Simulation summary

PET-MAD-S 1.6 (machine-learned potential) run on orthorhombic ordered InP0.2As0.4Sb0.4 (space group #44) finished: bulk modulus B0 = 51 GPa
PET-OMat-S (machine-learned potential) run on TiMo2Ni9 (space group Fmmm) finished: bulk modulus B0 = 211 GPa
MACE-MPA-0 (machine-learned potential) run on monoclinic La3Y3InGa2Ge3 (space group #5) finished: bulk modulus B0 = 59 GPa
GGA-PBEsol run on trigonal Cd3Sn3S4Se2 (space group #156) finished: bulk modulus B0 = 69 GPa
WC run on orthorhombic Li3ClI2 (space group #44) finished: bulk modulus B0 = 19 GPa
PET-OMat-S+D3(BJ) (machine-learned potential) run on monoclinic ordered Ba0.5Sr0.5Ca2P2 (space group #12) finished: bulk modulus B0 = 42 GPa
SevenNet-l3i5+D3(BJ) (machine-learned potential) run on tetragonal Cs2NaAuO (space group #123) finished: bulk modulus B0 = 19 GPa
GGA-PBEsol run on anti-Ruddlesden–Popper Ca4Bi2O finished: bulk modulus B0 = 49 GPa
GGA-PBEsol run on orthorhombic Cs2Rb2AuBr3 (space group #65) finished: bulk modulus B0 = 12 GPa
SevenNet-0 (machine-learned potential) run on trigonal RbHgAlF6 (space group #149) finished: bulk modulus B0 = 26 GPa
GGA-PBEsol run on monoclinic BaAuO2 (space group #12) finished: bulk modulus B0 = 83 GPa
PET-MAD-S 1.6 (machine-learned potential) run on orthorhombic Sc4CS3 (space group #65) finished: bulk modulus B0 = 100 GPa